Formula & Symmetry & System & Theory & Volume [A^3/atom] \\
\hline
orthorhombic NbWMoSi₆ & Fmm2 & - & DFT-PBE & 14.0 \\
tetragonal ordered Ca₃Sn₀.₅Ge₀.₅O & P4/mmm & -1.2% isotropic strain within the (001) plane & DFT-PBEsol & 20.7 \\
SrCaPbTiO6 & I-4 & - & MACE-MPA-0 (machine-learned potential) & 13.3 \\
orthorhombic NiCu₂Al₃ & Fmm2 & - & DFT-r2SCAN & 13.4 \\